Computed values

Nb2TaIrO8 (Imm2) was studied in HSE06, where its density of states N(E) averaged over approximately E_F ± 0.4 eV equals 0.167 states/eV per atom. ZrMo4Se10 (P-3m1) was studied in r²SCAN+rVV10, where its density of states N(E) averaged over approximately E_F ± 0.4 eV equals 0.539 states/eV per atom.